DFT results

## Mo2CSi in P-6m2, (11-20)-oriented surface, film 8.9 angstroms in thickness
HISS results
density of states within about 0.2 eV of the Fermi level: 0.325 states/eV per atom

## MgRhSi2 in Cmcm, (010) surface, 17.9 Å film
v2-sregTM results
density of states within about 0.2 eV of the Fermi level: 0.244 states/eV per atom

## Nb5C2 in C2/c, (001)-oriented surface, film 13.6 angstroms in thickness
r2SCAN results
density of states within about 0.2 eV of the Fermi level: 0.536 states/eV per atom

## VGeSb, film, in (100) orientation,, thickness ≈ 7 Å, indices referred to the ordered cell, Ta substituted for the outermost V
r2SCAN results
density of states within about 0.2 eV of the Fermi level: 0.764 states/eV per atom

## PdAsS in P213, (001) surface, 8.9 Å film
r2SCAN results
density of states within about 0.2 eV of the Fermi level: 0.439 states/eV per atom

## In2IrLa in Cmcm
r2SCAN-L results
density of states within about 0.2 eV of the Fermi level: 0.519 states/eV per atom

## D03 WTa3 in Fm-3m, (110)-oriented surface, film 9.2 angstroms in thickness
r2SCAN results
density of states within about 0.2 eV of the Fermi level: 0.986 states/eV per atom

## Co5Fe2Ge in Pbam, (100)-oriented surface, film 7.3 angstroms in thickness
PBEsol results
density of states within about 0.2 eV of the Fermi level: 0.984 states/eV per atom
spin polarisation near the Fermi level: -38.77 %
largest spin moment on one atom: 2.917 μB

## OsO2Cl2 in I4/mmm, nanosheet, 2-layer slab
r2SCAN+D3(BJ)-ATM results
remark: doubtful
density of states within about 0.2 eV of the Fermi level: 0.587 states/eV per atom
spin polarisation near the Fermi level: -45.10 %
largest spin moment on one atom: 0.425 μB

## CrAl3, (0001) film, about 9 Å thick, with Zn for the outermost Al
PBEsol results
density of states within about 0.2 eV of the Fermi level: 0.498 states/eV per atom
spin polarisation near the Fermi level: -13.76 %
largest spin moment on one atom: 3.512 μB

## BaSrAl2 in Cmcm
HSE06 results
density of states within about 0.2 eV of the Fermi level: 0.346 states/eV per atom

## Co2Sc2Si in C2/c
LDA results
density of states within about 0.2 eV of the Fermi level: 0.870 states/eV per atom

## GaIn2Mg6 in P-62m, (10-10)-oriented surface, film 13.9 angstroms in thickness
r2SCAN+SOC results
remark: doubtful: the k-mesh, or the interpolation on it, may be too coarse
density of states within about 0.2 eV of the Fermi level: 0.268 states/eV per atom

## CoBaF6 in R-3m, (11-20)-oriented surface, film 7.3 angstroms in thickness
PBEsol results
density of states within about 0.2 eV of the Fermi level: 0.882 states/eV per atom
spin polarisation near the Fermi level: -99.98 %
largest spin moment on one atom: 0.750 μB

## Ni6Pd2N, film, in (111) orientation,, ~8 Å thick, indexed on the ordered crystal's axes
LDA results
density of states within about 0.2 eV of the Fermi level: 1.467 states/eV per atom

## CuCo4 in I4/m, (101)-oriented surface, film 8.9 angstroms in thickness
GAM results
density of states within about 0.2 eV of the Fermi level: 1.187 states/eV per atom
spin polarisation near the Fermi level: -77.85 %
largest spin moment on one atom: 1.959 μB

## TiNi4 in I4/m, (110) surface, 7.9 Å film
HSE12s results
density of states within about 0.2 eV of the Fermi level: 0.457 states/eV per atom

## Ga3MnCa3Ge2, film, in (10-10) orientation,, thickness ≈ 12 Å, indices referred to the ordered cell, Sr substituted for the outermost Ca
PBEsol results
density of states within about 0.2 eV of the Fermi level: 0.505 states/eV per atom
spin polarisation near the Fermi level: -22.26 %
largest spin moment on one atom: 3.354 μB

## BaCuZn2 in R-3m, (11-20) surface, 4.3 Å film
WC results
density of states within about 0.2 eV of the Fermi level: 0.684 states/eV per atom

## NiMnGe in Pnma, (001)-oriented surface, film 14.0 angstroms in thickness
PBEsol results
density of states within about 0.2 eV of the Fermi level: 0.513 states/eV per atom
spin polarisation near the Fermi level: -17.46 %
largest spin moment on one atom: 3.462 μB

## Ta5Sb4 in I4/m
HSE06 results
density of states within about 0.2 eV of the Fermi level: 0.337 states/eV per atom

## Rh2V3Ta3 in R32, (10-10)-oriented surface, film 10.0 angstroms in thickness
r2SCAN+SOC results
density of states within about 0.2 eV of the Fermi level: 1.065 states/eV per atom

## Pd3CuIn2 in P4/mmm, (110) surface, 9.2 Å film
r2SCAN+SOC results
density of states within about 0.2 eV of the Fermi level: 0.427 states/eV per atom

## Al8In in I4/mmm, (001)-oriented surface, film 8.0 angstroms in thickness
vdW-DF2 results
remark: doubtful
density of states within about 0.2 eV of the Fermi level: 0.500 states/eV per atom

## NiPd2Ge4 in R-3m
r2SCAN results
density of states within about 0.2 eV of the Fermi level: 0.374 states/eV per atom

## Sn4Cu3Au in P-3m1, (10-10)-oriented surface, film 10.8 angstroms in thickness
PBEsol results
remark: doubtful
density of states within about 0.2 eV of the Fermi level: 0.459 states/eV per atom

## AgCu in R-3m, (11-20) surface, 5.5 Å film
PBEsol results
density of states within about 0.2 eV of the Fermi level: 0.357 states/eV per atom

## Y4SeS2 in R-3m
r2SCAN+D3(BJ) results
density of states within about 0.2 eV of the Fermi level: 0.481 states/eV per atom

## Al3Ni2Ru3Ti2 in P4mm, (110)-oriented surface, film 8.5 angstroms in thickness
optPBE-vdW results
density of states within about 0.2 eV of the Fermi level: 0.556 states/eV per atom

## Mn2Zr2CGe2 in I4/mmm, (100) surface, 9.5 Å film
HSE03 results
density of states within about 0.2 eV of the Fermi level: 0.445 states/eV per atom
spin polarisation near the Fermi level: -14.92 %
largest spin moment on one atom: 3.949 μB

## PtCoSe4 in P2/m, nanosheet, 2-layer slab
r2SCAN results
density of states within about 0.2 eV of the Fermi level: 0.560 states/eV per atom

## HfZrTaS6 in P312
rev-vdW-DF2 results
density of states within about 0.2 eV of the Fermi level: 0.406 states/eV per atom